Computed values

According to PBEsol, As substituting for O (5-fold site) in BaAl2O4 [P6322] (12.5% As) has a net magnetic moment of the simulation cell (spin only) of 1 μ_B and a maximum spin magnetic moment on a single atom of 0.431 μ_B.
According to r2SCAN, O-site Br (Br_O) (site 2 of 4) in alpha-Cu3V2O8 (1 in 16) has a net magnetic moment of the simulation cell (spin only) of 5 μ_B and a maximum spin magnetic moment on a single atom of 0.670 μ_B.
At the PBEsol level, Mg-site Pd (Pd_Mg) in Mg2C [Fm-3m, No. 225] (6.25% Pd) (remark: doubtful) shows a net magnetic moment of the simulation cell (spin only) of 0.248 μ_B and a maximum spin magnetic moment on a single atom of 0.052 μ_B.
According to BEEF-vdW, vanadium-site Sn (Sn_V) in Mg3V2O8 [Cmce, No. 64] (1 in 4) has a net magnetic moment of the simulation cell (spin only) of 1 μ_B and a maximum spin magnetic moment on a single atom of 0.297 μ_B.
At the r²SCAN+SOC level, a neutral Li interstitial in BaOsTeO6 [P312] (27-atom cell) (remark: doubtful: the moment doesn't fit the electron count, so bands are partly filled on this k-mesh) shows a net magnetic moment of the simulation cell (spin only) of 4.661 μ_B, a maximum spin magnetic moment on a single atom of 1.274 μ_B and a maximum magnitude of the site-projected orbital moment of 0.111 μ_B.
According to WC, a neutral Rb-site vacancy (V_Rb) (site 1 of 3) in Rb3BiF6 [R3, No. 146] (30-atom cell) has a net magnetic moment of the simulation cell (spin only) of 1 μ_B and a maximum spin magnetic moment on a single atom of 0.211 μ_B.
According to PBEsol, Zr-site Rh (Rh_Zr) in cubic Zr3N4 (16.7% Rh) (remark: doubtful: the moment doesn't fit the electron count, so bands are partly filled on this k-mesh) has a net magnetic moment of the simulation cell (spin only) of 0.894 μ_B and a maximum spin magnetic moment on a single atom of 0.328 μ_B.
According to LDA, Zn-site Ni (Ni_Zn) in ZnSe (6.25% Ni) has a net magnetic moment of the simulation cell (spin only) of 2 μ_B and a maximum spin magnetic moment on a single atom of 1.156 μ_B.